r2SCAN gives PtRu₆ (R3̄m, rhombohedral) an a-axis lattice constant of 2.688 Å, a c of 46.31 Å, a mass per unit volume of 13.78 g/cc, an average distance from each atom to its closest neighbor of 2.646 Å and a minimum atomic pair distance r_min of 2.620 Å.
r2SCAN predicts that CuSiF₆ (P1̄, triclinic) has an a-axis lattice constant of 4.728 Å, a length of lattice vector b of 4.881 Å and a c of 5.023 Å.
r2SCAN predicts that Ag₃Pt₅ (Cm, monoclinic) has an a-axis lattice constant of 5.660 Å, a length of lattice vector b of 16.12 Å and a c of 2.782 Å.
r2SCAN gives S substituting for O (site 2 of 3) in Sr2SnO4 (P42/ncm) (1 in 16) an a-axis lattice constant of 5.989 Å, a c of 12.29 Å, an average nearest-neighbor distance at the 2-coordinate dopant site of 2.399 Å and a relative change in volume per atom of 5.736 %.
r2SCAN gives indium replacing gallium in Ga₂Cu₂ScY (P3̄m1, trigonal) (1 in 12) an a-axis lattice constant of 4.278 Å, a c of 6.812 Å, an average nearest-neighbor distance at the 3-coordinate dopant site of 2.561 Å and a relative change in volume per atom of 1.193 %.
r2SCAN predicts that MgZn6Te7 (R3m) has an a-axis lattice constant of 4.353 Å and a c of 74.93 Å.
r2SCAN gives AlMg₃Ba₂ (R3̄m, rhombohedral) an a-axis lattice constant of 6.424 Å and a c of 15.86 Å.
r2SCAN predicts that aluminum replacing gallium in GaCu₂Ti₃ (P4/mmm, tetragonal) (1 in 4) has an a-axis lattice constant of 2.794 Å, a c of 11.18 Å, an average nearest-neighbor distance at the 12-coordinate dopant site of 2.787 Å and a relative change in volume per atom of 0.264 %.
r2SCAN+D3(BJ) predicts that Pt₂TaS₃Se₃ (P3m1, trigonal) has an a-axis lattice constant of 3.564 Å and a c of 16.84 Å.
r2SCAN predicts that a sheet of HfSn2Se6 has an a-axis lattice constant of 6.634 Å and a thickness t measured between outermost atomic centres of 3.132 Å.
r2SCAN gives scandium replacing yttrium in BiIrY (P31m, trigonal) (1 in 9) an a-axis lattice constant of 7.592 Å, a c of 3.996 Å, an average nearest-neighbor distance at the 11-coordinate dopant site of 3.097 Å and a relative change in volume per atom of -1.096 %.
r2SCAN gives Mn substituting for Si in K2NiF4-type Ca2SiO4 (I4/mmm) (1 in 5) an a-axis lattice constant of 3.592 Å, a c of 11.67 Å, an average nearest-neighbor distance at the 6-coordinate dopant site of 1.871 Å and a relative change in volume per atom of 1.720 %.